First-principles data

the gas-phase dissociative electron attachment e⁻ + RuO2(OH)2 → RuO2(OH) + OH⁻ by B2GP-PLYP-D3(BJ)//ωB97X-D3(BJ) (remark: not checked against measurements) => thermochemical threshold energy at 0 K 1.20 eV
Si0.5Ge0.5(100)-(2×1) slab with one H adsorbed on each atom of the surface dimers, reaction Ge-H* + SiHCl3 → Ge-SiHCl2* + HCl, 1.22 nm² cell by ωB97M-V//r2SCAN+rVV10 (remark: r2SCAN+rVV10 missed its lab check on barriers; one random arrangement of the alloy; other bonds change too) => activation barrier (from the adsorbed state) 1.96 eV, transition-state energy (relative to the separated reactants) 1.56 eV
first intermediate in the aqueous cleavage of the Si-N bond of SiF3-NHSiH3 (a cluster model of silicon nitride) by F⁻ with NH4⁺, 3 further explicit waters, etchant at 1 mol/L, its parts already together, associative path; at this point: adduct by B3LYP-D4/C-PCM => Si-N distance (bond to the leaving group) 1.723 Å
tetragonal (P42/nmc) ZrO2 with Ga on 6.25% of the cation sites and Nb on 6.25% of the cation sites, stress-free, one quasi-random Zr28Ga2Nb2O64 cell by PBEsol (remark: not checked against measurements) => shortest edge of the pseudocubic cell 5.049 Å, middle edge of the pseudocubic cell 5.054 Å, longest edge of the pseudocubic cell 5.206 Å
the reaction iPr-amd* → CH3CH(CH3)NC(CH3)NC(CH3)CH3* + H* on Cu(111), iPr-amd: N,N'-diisopropylacetamidinate by optB88-vdW//rev-vdW-DF2 (remark: not checked against measurements) => reaction energy (each species adsorbed separately) 0.74 eV
Ge(100)-(2×1):H,OH (one of each per dimer, OH at the same end of every dimer in a row), band of the O-H stretch of OH bonded to Ge (one mode per cell) at the reacting site after the step O-H* + Hf(NEtMe)4 → O-Hf(NEtMe)3* + HNEtMe, 1.3 nm² cell by PBEsol (remark: the product may have lower forms) => harmonic wavenumber 3600 cm-1
O vacancy holding one H in amorphous Ga-Zn oxide (Ga:Zn = 1:5), 21 sampled sites that can trap electrons, Fermi level at the conduction band minimum by HSE06 (remark: a learned potential made the glass; not checked against measurements) => share of sites whose stable charge is +1 100 %
Sb substituting for Si at the Σ9 (221)[1-10] symmetric tilt grain boundary in fluorite CoSi2, substituting for Si 2.7 Å from the boundary plane, one solute atom per 1.27 nm² by r2SCAN (remark: not checked against measurements) => segregation energy from a substitutional site in bulk CoSi2 (negative if bound) 0.11 eV
cluster of 6 Ag atoms on a 1L h-BN sheet, unreacted with the surface by r2SCAN+rVV10 (remark: this method missed its lab check) => energy of the heaped or upright form less the flat-lying form 0.11 eV
mixed H/I-terminated Si(100)-(2×1), made from the one-H-per-dimer-atom surface by replacing 3.4 H per nm² with I, 1.18 nm² cell by r2SCAN+rVV10 (remark: this method missed its lab check on level shifts) => highest occupied level of the slab's upper half (relative to vacuum) -5.73 eV, lowest unoccupied level of the slab's upper half (relative to vacuum) -4.32 eV
amorphous InGaZnO4, Ga atom (neighbours O at 1.82, 1.84, 1.88, 2.01 and 2.28 Å; nearest metal Zn at 2.87 Å), defect-free, quenched sample 2 by HSE06 ΔSCF on r2SCAN geometries (remark: not checked against measurements; a learned potential made the glass) => core-level Ga 2p binding-energy shift (relative to its element's mean in the defect-free film) 0.08 eV
an isolated pair of neutral F and Hf atoms, lowest electronic state found, relative to the separate atoms by scalar-relativistic Hartree-Fock (remark: not checked against measurements) => interaction energy (0.5 Å apart) 941.4 eV, interaction energy (0.6 Å apart) 513.0 eV, interaction energy (0.7 Å apart) 285.1 eV